Calculated properties

| formula | space group | system | method | remark | result |
|---|---|---|---|---|---|
| Ruddlesden–Popper Ru2Sr3O7 | #139 | +2% uniaxial strain along [100], other dimensions held | DFT (PBE) | - | average nearest-neighbor distance 2.144 Å; minimum distance from Sr to its nearest neighbors 2.465 Å; first-shell Sr bond distance (max.) 2.847 Å |
| Au | Fm-3m | - | DFT (PBE) | doubtful | average nearest-neighbor distance 2.950 Å; mean distance between the gold site and the 12 closest atoms 2.950 Å |
| trigonal Zr2TiO6 | #164 | on the lattice of HfZr2O6 | DFT (r2SCAN) | - | average nearest-neighbor distance 2.148 Å; mean distance between the titanium site and the 8 closest atoms 2.141 Å |
| In2Sb2SeS2Te3 | - | 2D sheet, on the lattice of Bi2Sb2SeS2Te3 | DFT (PBE) | - | average nearest-neighbor distance 2.802 Å; thickness d from the bottommost to the topmost atom 7.106 Å; mean distance between the indium site and the 6 closest atoms 2.943 Å |
| monoclinic SnGe | #6 | +3.38% shear strain between [010] and [001] | DFT (PBEsol) | - | average nearest-neighbor distance 2.601 Å; minimum distance from Ge to its nearest neighbors 2.480 Å; first-shell Ge bond distance (max.) 2.668 Å |
| CdZn2S2Te | P3m1 | +1% biaxial strain in the (11-20) plane, other dimensions held | DFT (PBEsol) | - | average nearest-neighbor distance 2.444 Å; minimum distance from Cd to its nearest neighbors 2.521 Å; first-shell Cd bond distance (max.) 2.774 Å |
| trigonal BiHgS2 | #156 | on the lattice of InBiS2 | rev-vdW-DF2 | - | average nearest-neighbor distance 2.718 Å; mean distance between the mercury site and the 3 closest atoms 2.758 Å |
| tetragonal Al2CuAgSe4 | #82 | on the lattice of AgCuGa2Se4 | DFT (PBEsol) | - | average nearest-neighbor distance 2.437 Å; mean distance between the aluminum site and the 4 closest atoms 2.417 Å |
| trigonal GeSi3C4 | #156 | on the lattice of SnSi3C4 | DFT (PBE) | - | average nearest-neighbor distance 1.960 Å; mean distance between the germanium site and the 4 closest atoms 2.018 Å |
| trigonal ZrSi5C6 | #156 | on the lattice of TiSi5C6 | DFT (r2SCAN) | - | average nearest-neighbor distance 1.881 Å; mean distance between the zirconium site and the 4 closest atoms 2.095 Å |
| CdZrN2 | R-3m | on the lattice of SrZrN2 | DFT (PBE) | - | average nearest-neighbor distance 2.376 Å; mean distance between the cadmium site and the 6 closest atoms 2.648 Å |
| CoGa2 | P4/mmm | - | DFT (PBE) | - | average nearest-neighbor distance 2.511 Å; lattice constant a 2.775 Å; c-axis lattice parameter 5.708 Å; mean distance between the cobalt site and the 12 closest atoms 2.599 Å |